First-principles data

According to r2SCAN meta-GGA, Li2PdP2O7 (space group No. 74) (at 300 K) has a phonon frequency at which cumulative κ_lat reaches 50% of the total of 56 cm⁻¹ and a phonon frequency at which cumulative κ_lat reaches 90% of the total of 176 cm⁻¹. At the r2SCAN meta-GGA level, SrBiO(AsO4) (space group No. 2) (at 300 K) shows a phonon frequency at which cumulative κ_lat reaches 50% of the total of 39 cm⁻¹ and a phonon frequency at which cumulative κ_lat reaches 90% of the total of 147 cm⁻¹. According to r2SCAN + spin-orbit coupling, conduction electrons in barium strontium aluminum arsenide Ba2SrAl2As4 (space group No. 12) (remark: The undoped crystal's own electrons and holes change the coefficient by 10 μV/K or more up to 10¹⁸ per cm³ at 600 K and up to 10¹⁹ at 900 K, and the second set's often at heavier doping and lower temperature too. Those values hang on the gap, and on giving electrons and holes the same relaxation time. r2SCAN usually makes a gap too narrow. HSE06 gives these bands a gap of 0.76 eV) has a 300 K Seebeck coefficient when doped to 1e+18 carriers per cubic centimeter of -398 uV/K, a 300 K Seebeck coefficient when doped to 1e+19 carriers per cubic centimeter of -209 uV/K and a 300 K Seebeck coefficient when doped to 1e+20 carriers per cubic centimeter of -73 uV/K. At the HSE06 hybrid DFT level, the magnesium indium chromium sulfide MgInCrS4 (space group No. 74) shows a high-frequency relative permittivity of 6.01, a refractive index n of 2.45, an optical anisotropy Δn of 0.116, a below-gap reflectance of 0.177 and an αel of 21.6 Å³ per formula unit.